* rearranged form of bare monoclinic HfO2(001), after replacing 2.8 O per nm² by 2 Br each, reaction O(surface) + 2 HBr(g) → 2 Br(surface) + H2O(g), 1.05 nm² cell: rev-vdW-DF2//r²SCAN+rVV10 (remark: not checked against measurements; a rebuilt layer, which a real surface needn't reach) average reaction energy from zero to this coverage -1.66 eV, average reaction energy from 0.9 per nm² to this coverage -1.11 eV
* In-Ga-O in the amorphous phase (In:Ga at. ratio 3:1), 13 non-hydroxyl O atoms (those within 4 Å of the defect) at interstitial H (charge +1; as a hydroxyl; nearest metals In at 2.5 Å, In at 2.7 Å, In at 2.7 Å, In at 2.9 Å and In at 3.0 Å): r2SCAN (remark: not checked against measurements; a learned potential made the glass; includes a lasting rearrangement of the glass; without the cell's charged background, about 0.2 eV higher per unit of positive charge) average O 1s XPS binding-energy shift (initial-state approximation, referenced to the same atoms without the defect) 0.04 eV
* Al(CH3)Br adsorbed on Al-terminated Al3Ta(110): RPBE//rev-vdW-DF2 (remark: the same calculation in rev-vdW-DF2 missed its lab check) formation energy ΔE_f with respect to solid aluminum and gaseous HBr, CH4 and H2 -0.89 eV
* β-N4Si3, iron atom occupying a silicon lattice site, charge -2, spin 2, about Cs symmetry, nucleus: N with 2 Si at 1.66 Å and 1 Fe at 1.97 Å, 1.97 Å from the atom with the most spin: HSE06 (remark: the sign means little, as η is near 1) ¹⁴N quadrupole coupling constant e²qQ/h -1.50 MHz, η_Q 0.96
* SiH3/anatase TiO2(101) adsorption system with a bare substrate, non-dissociative adsorption, θ = 0.86 nm⁻²: RPBE-D3//r²SCAN+rVV10 (remark: not checked against measurements; a self-trapped state could be lower; the gap nearly closes, so it's sensitive to the cell and method) adsorption energy (negative if bound) -2.52 eV
* hydroxylated monoclinic ZrO2(-111), with 4.5 bridging OH per nm², reaction O-[C4H12NSi]* + HfCl4 → O-HfCl3* + [C4H12NSi]Cl* at a full inhibitor layer of bis(dimethylamino)dimethylsilane (bound by SiMe2(NMe2)2 + H* → SiC4H12N* + C2H7N; 2.3 per nm²), less one molecule per cell,, 1.33 nm² cell: r²SCAN+rVV10 q_Bader of the reacting O atom at the transition state -1.33 e, q_Bader of the reacting Si atom at the transition state 2.99 e, q_Bader of the reacting Hf atom at the transition state 2.56 e, q_Bader of the reacting Cl atom at the transition state -0.75 e
* low-density a-InGaZnO4 (ρ = 5.53 g/cm³), O atom (bonded to 2 In and 1 Zn; 3.06 Å from the defect) at an O vacancy (charge 0; the missing O was bonded to 3 In and 1 Zn; nearest metals In at 1.7 Å, Zn at 2.0 Å, In at 2.5 Å, In at 2.9 Å and In at 2.9 Å): r2SCAN (remark: such values missed their lab check; a learned potential made the glass) ¹⁷O quadrupole coupling constant (C_Q) 5.35 MHz, asymmetry parameter η of the electric field gradient tensor 0.23
* HNEt2 adsorbed on bare Rh(111), non-dissociative adsorption, θ = 1.01 nm⁻²: rev-vdW-DF2 min. d(N–Rh), adsorbate N to surface Rh 2.18 angstrom
* gaseous SiHEt3, name: triethylsilane: ωB97X-D3(BJ) r(Si-H) (center to ligand) 1.496 angstrom, r(Si-C) (center to ligand) 1.878 angstrom, minimum bond angle θ(C–Si–C) 110 degrees, maximum bond angle θ(C-Si-C) 111 degrees, smallest carbon–silicon–hydrogen angle 108 degrees, maximum C-Si-H angle 109 degrees
* gaseous NbOCl3, from the crystal with space group P-421m, 4 formula units per primitive cell: rev-vdW-DF2 molecular dipole moment 1.25 D, lowest harmonic vibrational wavenumber 102 cm^-1
* H-adsorbed bixbyite-phase In2O3(111) (surface density 4.5 H nm⁻², no preadsorbed species), removal of one surface atom as H2O(g), cell area 1.78 nm²: rev-vdW-DF2//r²SCAN+rVV10 (remark: not checked against measurements; a rebuilt layer, which a real surface needn't reach; an upper bound; electrons probably enter the slab's conduction band, so it's sensitive to the cell and method) E_removal (easiest site found, any ligands from the surface) 1.07 eV
* dried amorphous SiO2, with strained, exposed Si and 1.4 free OH per nm², Zr atom (in C9H17N2Zr; bonded to 2 N and 5 C, and to O of the surface) of reacted ZrCp(NMe2)3 (split into C9H17N2Zr (on O) and C2H6N (on Si)), coverage 0.69 per nm²: HSE06 ΔSCF on r²SCAN+rVV10 geometries (remark: not checked against measurements; one small patch, and a learned potential made the glass; the surface is metastable, as it has a lower form; other products may be lower; less sure for a transition metal in a compound) core-level Zr 3d5/2 binding-energy shift (relative to Zr bonded to 3 N and 5 C in gaseous ZrCp(NMe2)3) 0.59 eV
* Au(111) clean surface, reaction SiMe3(NMe2) → SiMe3* + NMe2* (dissociative adsorption), surface supercell of 1.16 nm²: rev-vdW-DF2//r²SCAN+rVV10 (remark: not checked against measurements; a structure isn't fully relaxed) reaction energy ΔE, separated reactants → product 0.63 eV
* PPd5Zn [P4/mmm], J ⟂ [010] within the (100) surface plane, single crystal, Fuchs-Sondheimer-type diffuse surfaces with p = 0: r²SCAN + a Boltzmann size-effect model (remark: not checked against measurements; its bulk resistivity comes from a calculation that missed its lab check) ρ_film (5 nm, 295 K) 18.0 μΩ-cm, ρ_film (10 nm, 295 K) 14.7 μΩ-cm, ρ_film (20 nm, 295 K) 12.7 μΩ-cm
* gas-phase reaction e + ZrCl3I → ZrCl2I + Cl⁺ + 2e: ωB97M-V//ωB97X-D3(BJ) (remark: not checked against measurements) thermodynamic threshold (T = 0 K) 17.82 eV
* SiF2 adsorbed on Ru(0001) precovered with 1 ML H in fcc hollows, non-dissociative adsorption, θ = 0.99 nm⁻²: vdW-DF2 (remark: a bond of the surface opens) min. d(Si–Ru), adsorbate Si to surface Ru 2.36 angstrom
* N2H4* + Cl* → NH2NH* + HCl* on Cu(111): RPBE//rev-vdW-DF2 (remark: a lower minimum lies just before the saddle) E_TS − E_IS, with the reactants adsorbed separately as the initial state 1.25 eV
* otherwise H-covered 4H-SiC(0001), reaction SiH4(g) → SiH3* + H* (dissociative adsorption) at two neighbouring top atoms (bare Si and bare Si), 0.98 nm² cell: rev-vdW-DF2//r²SCAN+rVV10 (remark: not checked against measurements; its electronic state is in doubt) reaction energy ΔE, separated reactants → product -3.02 eV
* elementary step CH3CHCH* + * → CH3CCH* + H* on tetragonal MoSi2(112) with Si termination: harmonic transition-state theory on RPBE//rev-vdW-DF2 (remark: the surface itself rearranges; the saddle is mainly another motion than the bond's breaking) base-10 logarithm of the forward reaction rate constant in s⁻¹ at 200 °C -9.1, base-10 logarithm of the forward reaction rate constant in s⁻¹ at 300 °C -5.6, base-10 logarithm of the forward reaction rate constant in s⁻¹ at 400 °C -3.2, lg(k_rev/s⁻¹) at 300 °C, site-normalised, unit coverages -1.0
* gaseous GaCl(NH3), name: amminechlorogallium: binary-encounter-Bethe (BEB) theory on Hartree-Fock orbitals with an ωB97M-V threshold (remark: not checked against measurements) electron-impact ionization rate constant (Maxwellian EEDF, T_e = 2 eV) 4.5e-16 m³/s, electron-impact ionization rate constant (Maxwellian EEDF, T_e = 3 eV) 3.1e-15 m³/s, electron-impact ionization rate constant (Maxwellian EEDF, T_e = 5 eV) 1.7e-14 m³/s, electron-impact ionization rate constant (Maxwellian EEDF, T_e = 10 eV) 7.7e-14 m³/s
* structurally amorphous NiAl, melted and then quenched: r²SCAN on PBEsol geometries (remark: a learned potential made the glass) approximate Ni share of the PDOS at E_F 91 %, approximate Al share of the PDOS at E_F 9 %
* W(001)/Hf0.5Zr0.5O2 (orthorhombic)/W(001) + 6.0 O/nm², O atom (bonded to 1 W at 1.85 Å and 1 Hf at 1.95 Å with an angle of 127°; 2.7 Å from the defect's centre; 1.5 Å into the orthorhombic Hf0.5Zr0.5O2 from the electrode's outer plane that the polarization points away from) at F on O's site (1.9 Å into the orthorhombic Hf0.5Zr0.5O2 from the electrode's outer plane that the polarization points away from) in a stack: r2SCAN (remark: one small model of the interface; the stack has a lower, rebuilt form) oxygen net charge from Bader partitioning of the ground-state density -1.20 e, screening charge (electrons gained) on the core-hole atom in bands within roughly 1 eV of E_F -0.01
* HF-induced splitting of Si(OSiH3)3-OSiH3 (SiO2 model cluster) at its Si–O bond with H3O⁺ as co-reactant under aqueous conditions, microsolvated by 3 additional H2O, c(preassociated etchant) = 1 mol/L, associative path: PBE0-D3(BJ)/SMD//B3LYP-D4 (remark: this method missed its lab check; the change with temperature is unreliable) base-10 logarithm of the per-bond Eyring rate in s⁻¹ at 80 °C and a pre-associated etchant concentration of 1 mol L⁻¹ -1.2
* bare W(110) surface, reaction [C4H10O3Si]H* + MoCl5 → [C4H10O3Si]MoCl4* + HCl at a full inhibitor layer of butyltrihydroxysilane (bound by Si(nBu)(OH)3 → SiC4H11O3* + ½ H2; 5.4 per nm²), 1.48 nm² supercell, gas pressure 10 Pa: transition-state theory on optB88-vdW//r²SCAN+rVV10 (remark: not checked against measurements; each molecule is taken to wait as the bound ion; from a constrained structure, not a true saddle; the adsorbed precursor is ionized, so this holds only at about one per cell; with estimated vibrations) log10(net TOF / s⁻¹) at 250 °C, without competing reactions -12.2, log10(net TOF / s⁻¹) at 400 °C, without competing reactions -7.4, log10(net TOF / s⁻¹) at 550 °C, without competing reactions -6.2
* V_In with 2 added H near the a-HfO2/a-In3GaZn2O8 interface, 3.2 Å from interface 1 on the amorphous In3GaZn2O8 side: HISS (remark: one site in one model; shallow levels aren't counted; the passivant doesn't stay bonded at the defect; includes a wider rearrangement of the stack) lowest-formation-energy charge state with the Fermi level at the valence band edge of amorphous In3GaZn2O8 3 e, q(E_F = E_CBM), a-In3GaZn2O8 -1 e
* amorphous In-Ga-Zn oxide (In:Ga:Zn = 1:1:4), O atom (bonded to 1 In, 1 Ga and 2 Zn; to 2 In and 2 Zn without the defect; 2.63 Å from the defect) at interstitial H (charge -1; as a hydroxyl; nearest metals Ga at 2.5 Å, In at 2.5 Å, In at 2.6 Å, In at 2.7 Å and Zn at 2.8 Å): HSE06 on r²SCAN geometries (remark: such values missed their lab check; a learned potential made the glass; it may ionize in a larger cell; metals trap two of the electrons, and in HSE06 such forms are almost never as stable as charge +1; includes a lasting rearrangement of the glass) ¹⁷O quadrupole coupling constant (C_Q) -1.99 MHz
* an isolated pair of neutral Cr and Pt atoms, lowest electronic state found, relative to the separate atoms: scalar-relativistic LDA (remark: not checked against measurements) interaction potential at an internuclear distance of 0.3 Å 10319.0 eV, interaction potential at an internuclear distance of 0.35 Å 6863.2 eV, interaction potential at an internuclear distance of 0.4 Å 4665.0 eV, interaction potential at an internuclear distance of 0.45 Å 3266.1 eV, interaction potential at an internuclear distance of 0.5 Å 2352.4 eV, interaction potential at an internuclear distance of 0.6 Å 1284.9 eV
* CHNH2* fragmentation step giving NH2* + CH* on an Mo(110) slab: r²SCAN+rVV10//rev-vdW-DF2 (remark: the same calculation in rev-vdW-DF2 missed its lab check) activation energy (E_a) relative to the adsorbed reactant state 0.65 eV
* O-site vacancy in 1:1 In:Ga amorphous oxide (cation atomic ratio), 180-atom supercell, sample 4: HISS + transition-state theory with r²SCAN prefactors (remark: a learned potential made the glass; not checked against measurements; corrected for the glass's own relaxation) common logarithm of the defect's effective diffusion coefficient in cm² s⁻¹, 100 °C, E_F = E_C, trapping at charge 0 included -33.8, common logarithm of the defect's effective diffusion coefficient in cm² s⁻¹, 200 °C, E_F = E_C, trapping at charge 0 included -26.4, common logarithm of the defect's effective diffusion coefficient in cm² s⁻¹, 300 °C, E_F = E_C, trapping at charge 0 included -21.6, common logarithm of the defect's effective diffusion coefficient in cm² s⁻¹, 400 °C, E_F = E_C, trapping at charge 0 included -18.3
* gas-phase dissociative electron attachment e⁻ + W(vinyl)Cl5 → W(vinyl)Cl4 + Cl⁻: ωB97M-V//ωB97X-D3(BJ) (remark: not checked against measurements; far from the other functionals) thermodynamic threshold (T = 0 K) -1.88 eV
* transfer of one oxygen atom from HCO* to the surface, leaving CH*, on Co/Si-terminated CoSi(100) with Si preadsorbed at an areal density of 13.7 nm⁻², A = 1.17 nm²: harmonic transition-state theory on rev-vdW-DF2 (remark: this method missed its lab check on clean surfaces' barriers; the barrier may be far too high, as the path may not begin at the reactant's lowest pose) lg(k_rev/s⁻¹) at 300 °C, site-normalised, unit coverages -8.8
* diamond cubic Si [Fd-3m], Zn on Si's site, charge 0, spin 1, about C3v symmetry, nucleus: Si with 4 Si at 2.36 to 2.37 Å, 5.94 Å from the atom with the most spin, mean of 6 alike: r²SCAN on HSE06 geometries (remark: the ground state is unsure; sensitive to the k-mesh) local spin population from Voronoi analysis 0.032 electrons